According to HSEsol, TaSe5 (Cmcm) (ε_biax = +1% in the (100) plane, all other strains zero) has a theoretical band gap of 0.00 eV.
At the SevenNet-0 (machine-learned potential) level, Cu4Ag5 (I4/mmm) shows a lowest optical phonon at the zone centre (negative if imaginary) of 51.76 cm⁻¹.
According to LDA, BeAg2SnSe4 (I-42m) (+2% (001) biaxial strain) has a density of states within about 0.2 eV of the Fermi level of 0.138 states/eV per atom.
At the r²SCAN level, TiCoRhSi (Cmmm) (ε_biax = +2% in the (001) plane, all other strains zero) shows a mean distance to the nearest neighbour of 2.588 Å, a shortest distance from Ti to its first shell of neighbours of 2.560 Å and a longest distance from Ti to its first shell of neighbours of 2.877 Å.
According to r2SCAN+SOC, Y2Pt3PdZn2 (P3m1) has a theoretical band gap of 0.00 eV.
At the MS2 level, MgScZr (I4mm) shows a theoretical band gap of 0.00 eV.
At the SevenNet-l3i5 (machine-learned potential) level, LiFe2B2 (I4/mmm) shows a volume of 9.5 Å³ per atom.
At the rMS-RPBEl level, MnAu (Pm-3m) shows a magnetic moment of 0.00 μB per atom.
At the PET-OMat-S (machine-learned potential) level, ordered Sn0.125Ge0.625Si0.25 (Pmm2) shows a formation energy of 0.05 eV per atom.
At the PET-MAD-S 1.6 (machine-learned potential) level, Hg2MgSTe2 (I-4m2) shows a volume of 31.6 Å³ per atom.
At the PET-OMat-S (machine-learned potential) level, InGa2BP4 (R3m) shows a bulk modulus of 78 GPa.
At the HSE level, LaCmBr3Cl3 (P-6) shows a theoretical band gap of 4.98 eV.
According to GGA-PBEsol, Mg2DyIn3 (Cmmm) has a density of states within about 0.2 eV of the Fermi level of 1.427 states/eV per atom, a spin polarisation near the Fermi level of -73.70 % and a largest spin moment on one atom of 4.596 μB.
At the AM05+U level, ordered MgZr0.5Ti0.5O3 (P4/mmm) shows an electron effective mass of 0.28 electron masses.
According to HISS, RhCo3Ni2Ga6 (I4/mmm) (same cell size and shape as RhCo3Ni2Al6) (remark: doubtful) has a largest spin moment on one atom of 1.684 μB.
According to HSE, Ta4VW (P4mm) has a density of states within about 0.4 eV of the Fermi level of 0.976 states/eV per atom.